Simulation summary

HSE06 with spin–orbit coupling predicts that electrons in Sb2SeS2 (C2/m) has a Seebeck coefficient α for a doping density of 1e+18/cm³ at 900 K of -621 uV/K, a Seebeck coefficient α for a doping density of 1e+19/cm³ at 900 K of -424 uV/K, a Seebeck coefficient α for a doping density of 1e+20/cm³ at 900 K of -229 uV/K and a Seebeck coefficient α for a doping density of 1e+21/cm³ at 900 K of -63 uV/K.

r2SCAN with spin–orbit coupling gives p-type carriers in Ba2CaGa2As4 (C2/m, monoclinic) (remark: The undoped crystal's own electrons and holes change the coefficient by 10 μV/K or more up to 10¹⁸ per cm³ at 300 K, up to 10²⁰ at 600 K and up to 10²⁰ at 900 K, and the second set's often at heavier doping and lower temperature too. Those values, of which some even have their sign reversed, hang on the gap, and on giving electrons and holes the same relaxation time. r2SCAN usually makes a gap too narrow. HSE06 gives these bands a gap of 0.52 eV) a Seebeck coefficient α for a doping density of 1e+18/cm³ at 900 K of -84 uV/K, a Seebeck coefficient α for a doping density of 1e+19/cm³ at 900 K of -60 uV/K, a Seebeck coefficient α for a doping density of 1e+20/cm³ at 900 K of 144 uV/K and a Seebeck coefficient α for a doping density of 1e+21/cm³ at 900 K of 123 uV/K.

HSE06 with spin–orbit coupling predicts that conduction electrons in CsLi2(OH)3 (P21/m, monoclinic) has a Seebeck coefficient α for a doping density of 1e+18/cm³ at 900 K of -549 uV/K, a Seebeck coefficient α for a doping density of 1e+19/cm³ at 900 K of -352 uV/K and a Seebeck coefficient α for a doping density of 1e+20/cm³ at 900 K of -168 uV/K.

HSE06 with spin–orbit coupling gives holes in thortveitite-type Sc2Ge2O7 (C2/m) (remark: The holes are so heavy that they may hop rather than move in bands, which the calculation assumes) a Seebeck coefficient α for a doping density of 1e+18/cm³ at 900 K of 887 uV/K, a Seebeck coefficient α for a doping density of 1e+19/cm³ at 900 K of 689 uV/K, a Seebeck coefficient α for a doping density of 1e+20/cm³ at 900 K of 491 uV/K and a Seebeck coefficient α for a doping density of 1e+21/cm³ at 900 K of 293 uV/K.

HSE06 with spin–orbit coupling predicts that p-type carriers in Ba3TeS2 (P-3m1, trigonal) has a Seebeck coefficient α for a doping density of 1e+18/cm³ at 900 K of 629 uV/K, a Seebeck coefficient α for a doping density of 1e+19/cm³ at 900 K of 432 uV/K, a Seebeck coefficient α for a doping density of 1e+20/cm³ at 900 K of 241 uV/K and a Seebeck coefficient α for a doping density of 1e+21/cm³ at 900 K of 110 uV/K.

r2SCAN with spin–orbit coupling predicts that p-type carriers in BeCdSi2P4 (I-4, tetragonal) has a Seebeck coefficient α for a doping density of 1e+18/cm³ at 900 K of 731 uV/K, a Seebeck coefficient α for a doping density of 1e+19/cm³ at 900 K of 533 uV/K, a Seebeck coefficient α for a doping density of 1e+20/cm³ at 900 K of 340 uV/K and a Seebeck coefficient α for a doping density of 1e+21/cm³ at 900 K of 172 uV/K.

HSE06 with spin–orbit coupling gives holes in CuPt-ordered GaAlAs2 (R3m) a Seebeck coefficient α for a doping density of 1e+18/cm³ at 900 K of 643 uV/K, a Seebeck coefficient α for a doping density of 1e+19/cm³ at 900 K of 446 uV/K, a Seebeck coefficient α for a doping density of 1e+20/cm³ at 900 K of 258 uV/K and a Seebeck coefficient α for a doping density of 1e+21/cm³ at 900 K of 114 uV/K.

HSE06 with spin–orbit coupling gives p-type carriers in zirconium triselenide (ZrSe3) (P21/m, monoclinic) a Seebeck coefficient α for a doping density of 1e+18/cm³ at 900 K of 279 uV/K, a Seebeck coefficient α for a doping density of 1e+19/cm³ at 900 K of 444 uV/K, a Seebeck coefficient α for a doping density of 1e+20/cm³ at 900 K of 257 uV/K and a Seebeck coefficient α for a doping density of 1e+21/cm³ at 900 K of 100 uV/K.

HSE06 with spin–orbit coupling predicts that p-type carriers in Ba3Hf2TiO9 (P-3m1, trigonal) has a Seebeck coefficient α for a doping density of 1e+18/cm³ at 900 K of 848 uV/K, a Seebeck coefficient α for a doping density of 1e+19/cm³ at 900 K of 650 uV/K, a Seebeck coefficient α for a doping density of 1e+20/cm³ at 900 K of 452 uV/K and a Seebeck coefficient α for a doping density of 1e+21/cm³ at 900 K of 254 uV/K.

HSE06 with spin–orbit coupling predicts that p-type carriers in chalcopyrite copper gallium telluride has a Seebeck coefficient α for a doping density of 1e+18/cm³ at 900 K of 587 uV/K, a Seebeck coefficient α for a doping density of 1e+19/cm³ at 900 K of 392 uV/K, a Seebeck coefficient α for a doping density of 1e+20/cm³ at 900 K of 208 uV/K and a Seebeck coefficient α for a doping density of 1e+21/cm³ at 900 K of 83 uV/K.

r2SCAN with spin–orbit coupling gives conduction electrons in RuPS (P21/c, monoclinic) (remark: The undoped crystal's own electrons and holes change the coefficient by 10 μV/K or more up to 10¹⁸ per cm³ at 600 K and up to 10¹⁹ at 900 K, and the second set's often at heavier doping and lower temperature too. Those values, of which some even have their sign reversed, hang on the gap, and on giving electrons and holes the same relaxation time. r2SCAN usually makes a gap too narrow. HSE06 gives these bands a gap of 1.23 eV) a Seebeck coefficient α for a doping density of 1e+18/cm³ at 900 K of 37 uV/K, a Seebeck coefficient α for a doping density of 1e+19/cm³ at 900 K of -296 uV/K, a Seebeck coefficient α for a doping density of 1e+20/cm³ at 900 K of -358 uV/K and a Seebeck coefficient α for a doping density of 1e+21/cm³ at 900 K of -177 uV/K.

HSE06 with spin–orbit coupling gives p-type carriers in ordered W0.75Mo0.25SeS (P-6m2, hexagonal) a Seebeck coefficient α for a doping density of 1e+18/cm³ at 900 K of 466 uV/K, a Seebeck coefficient α for a doping density of 1e+19/cm³ at 900 K of 347 uV/K, a Seebeck coefficient α for a doping density of 1e+20/cm³ at 900 K of 175 uV/K and a Seebeck coefficient α for a doping density of 1e+21/cm³ at 900 K of 92 uV/K.

HSE06 with spin–orbit coupling predicts that holes in Cs4Mg3H10 (Cmce) has a Seebeck coefficient α for a doping density of 1e+18/cm³ at 900 K of 768 uV/K, a Seebeck coefficient α for a doping density of 1e+19/cm³ at 900 K of 570 uV/K, a Seebeck coefficient α for a doping density of 1e+20/cm³ at 900 K of 372 uV/K and a Seebeck coefficient α for a doping density of 1e+21/cm³ at 900 K of 175 uV/K.

r2SCAN with spin–orbit coupling gives holes in C12H12F4O8Zn (P-1) (remark: The holes are so heavy that they may hop rather than move in bands, which the calculation assumes) a Seebeck coefficient α for a doping density of 1e+18/cm³ at 900 K of 825 uV/K, a Seebeck coefficient α for a doping density of 1e+19/cm³ at 900 K of 627 uV/K, a Seebeck coefficient α for a doping density of 1e+20/cm³ at 900 K of 429 uV/K and a Seebeck coefficient α for a doping density of 1e+21/cm³ at 900 K of 241 uV/K.

r2SCAN with spin–orbit coupling predicts that p-type carriers in strontium tetraphosphate (Sr3P4O13) (P-1, triclinic) (remark: The holes are so heavy that they may hop rather than move in bands, which the calculation assumes) has a Seebeck coefficient α for a doping density of 1e+18/cm³ at 900 K of 779 uV/K, a Seebeck coefficient α for a doping density of 1e+19/cm³ at 900 K of 581 uV/K, a Seebeck coefficient α for a doping density of 1e+20/cm³ at 900 K of 382 uV/K and a Seebeck coefficient α for a doping density of 1e+21/cm³ at 900 K of 182 uV/K.

r2SCAN with spin–orbit coupling gives conduction electrons in Sb3AsS6 (Pmc21, orthorhombic) (remark: The undoped crystal's own electrons and holes change the coefficient by 10 μV/K or more up to 10¹⁸ per cm³ at 900 K, and the second set's often at heavier doping and lower temperature too. Those values hang on the gap, and on giving electrons and holes the same relaxation time. r2SCAN usually makes a gap too narrow. HSE06 gives these bands a gap of 1.42 eV) a Seebeck coefficient α for a doping density of 1e+18/cm³ at 900 K of -551 uV/K, a Seebeck coefficient α for a doping density of 1e+19/cm³ at 900 K of -399 uV/K, a Seebeck coefficient α for a doping density of 1e+20/cm³ at 900 K of -212 uV/K and a Seebeck coefficient α for a doping density of 1e+21/cm³ at 900 K of -57 uV/K.

r2SCAN with spin–orbit coupling gives p-type carriers in Ba4As2S (I-42d, tetragonal) a Seebeck coefficient α for a doping density of 1e+18/cm³ at 900 K of 706 uV/K, a Seebeck coefficient α for a doping density of 1e+19/cm³ at 900 K of 514 uV/K, a Seebeck coefficient α for a doping density of 1e+20/cm³ at 900 K of 317 uV/K and a Seebeck coefficient α for a doping density of 1e+21/cm³ at 900 K of 126 uV/K.

r2SCAN with spin–orbit coupling gives conduction electrons in lithium trihydrogen selenite (Li(H2SeO3)(HSeO3)) (Pc, monoclinic) a Seebeck coefficient α for a doping density of 1e+18/cm³ at 900 K of -757 uV/K, a Seebeck coefficient α for a doping density of 1e+19/cm³ at 900 K of -559 uV/K, a Seebeck coefficient α for a doping density of 1e+20/cm³ at 900 K of -361 uV/K and a Seebeck coefficient α for a doping density of 1e+21/cm³ at 900 K of -169 uV/K.

r2SCAN with spin–orbit coupling gives conduction electrons in H-lanthanum borate a Seebeck coefficient α for a doping density of 1e+18/cm³ at 900 K of -792 uV/K, a Seebeck coefficient α for a doping density of 1e+19/cm³ at 900 K of -594 uV/K, a Seebeck coefficient α for a doping density of 1e+20/cm³ at 900 K of -396 uV/K and a Seebeck coefficient α for a doping density of 1e+21/cm³ at 900 K of -201 uV/K.

HSE06 with spin–orbit coupling gives conduction electrons in GaSe2 (P1, triclinic) a Seebeck coefficient α for a doping density of 1e+18/cm³ at 900 K of -652 uV/K, a Seebeck coefficient α for a doping density of 1e+19/cm³ at 900 K of -456 uV/K, a Seebeck coefficient α for a doping density of 1e+20/cm³ at 900 K of -268 uV/K and a Seebeck coefficient α for a doping density of 1e+21/cm³ at 900 K of -118 uV/K.

HSE06 with spin–orbit coupling gives conduction electrons in β-bismuth(III) oxide a Seebeck coefficient α for a doping density of 1e+18/cm³ at 900 K of -509 uV/K, a Seebeck coefficient α for a doping density of 1e+19/cm³ at 900 K of -313 uV/K and a Seebeck coefficient α for a doping density of 1e+20/cm³ at 900 K of -137 uV/K.

HSE06 with spin–orbit coupling predicts that p-type carriers in suredaite (PbSnS3) has a Seebeck coefficient α for a doping density of 1e+18/cm³ at 900 K of 638 uV/K, a Seebeck coefficient α for a doping density of 1e+19/cm³ at 900 K of 440 uV/K, a Seebeck coefficient α for a doping density of 1e+20/cm³ at 900 K of 243 uV/K and a Seebeck coefficient α for a doping density of 1e+21/cm³ at 900 K of 66 uV/K.

r2SCAN with spin–orbit coupling gives holes in Ga3AlP4 (P-43m) a Seebeck coefficient α for a doping density of 1e+18/cm³ at 900 K of 696 uV/K, a Seebeck coefficient α for a doping density of 1e+19/cm³ at 900 K of 498 uV/K, a Seebeck coefficient α for a doping density of 1e+20/cm³ at 900 K of 303 uV/K and a Seebeck coefficient α for a doping density of 1e+21/cm³ at 900 K of 127 uV/K.

r2SCAN with spin–orbit coupling predicts that conduction electrons in K3MoO3(PO4) (C2/m, monoclinic) (remark: The electrons are so heavy that they may hop rather than move in bands, which the calculation assumes) has a Seebeck coefficient α for a doping density of 1e+18/cm³ at 900 K of -778 uV/K, a Seebeck coefficient α for a doping density of 1e+19/cm³ at 900 K of -580 uV/K, a Seebeck coefficient α for a doping density of 1e+20/cm³ at 900 K of -381 uV/K and a Seebeck coefficient α for a doping density of 1e+21/cm³ at 900 K of -179 uV/K.